Computed values

[r2SCAN+rVV10] Si1 Ta4 Te4 (space group P4/mcc): ΔE_f = -0.56 eV/atom
[DFT-r2SCAN] C2 O4 Rb2 (space group Cmmm): ΔE_f = -1.66 eV/atom
[DFT-r2SCAN] sodium cobalt oxide Na2CoO3 (space group C2/m): volume = 10.0 A^3/atom
[DFT-r2SCAN] lithium lead oxide Li2PbO3 (space group C2/m): magnetization M = 0.00 μ_B/atom
[r2SCAN+rVV10] lithium europium antimonide LiEuSb (space group P6_3/mmc): rigidity modulus = 33.5 GPa, modulus of elasticity = 78 GPa
[DFT-HSE06] bismuth nitride BiN (space group P4/nmm): calculated bandgap energy = 0.20 eV
[HSEsol] cesium platinum selenide Cs2Pt3Se4 (space group Fmmm): calculated bandgap energy = 2.19 eV
[DFT-r2SCAN] (112) B2 C1 Ir2 La1 surface (space group I4/mmm): work function = 4.05 eV
[DFT-r2SCAN] strontium neptunium fluoride SrNpF6 (space group P2_1/m): volume = 13.7 A^3/atom
[DFT-r2SCAN] potassium copper oxide KCu2O4 (space group Fmmm): site magnetic moment (max.) = 0.16 μ_B, magnetization = 0.11 T, abs(P(E_F)) = 100 %, energy of the lowest non-ferromagnetic order relative to the ferromagnetic state = 31 meV per magnetic atom
[DFT-r2SCAN] rubidium sodium platinum arsenide RbNaPtAs2 (space group Cmcm): magnetization M = 0.00 μ_B/atom
[DFT-HSE06] SrAlBO4 (space group P63): calculated bandgap energy = 5.98 eV
[r2SCAN+rVV10] I2 Te1 (space group P2_1/c): magnetization M = 0.00 μ_B/atom
[r2SCAN+rVV10] rubidium silver mercury telluride RbAgHgTe2 (space group Pnma): rigidity modulus = 15 GPa, modulus of elasticity = 40 GPa
[DFT-r2SCAN] (10-11) ordered Hf0.5Zr0.5IrSn surface (space group P-6): surface energy σ = 1.58 J/m2
[r2SCAN+rVV10] Ag1 P2 Se6 Tm1 (space group P-31c): ΔE_f = -0.67 eV/atom